Crystal	Symmetry	Theory	Result
Ti6HgTl(100)	Pm-3	RPBE	nitrogen adsorption energy calculated with the RPBE functional -3.28 eV
CaMg3Zn12Te16(114)	I-4m2	DFT-r2SCAN	surface energy 0.3 J m-2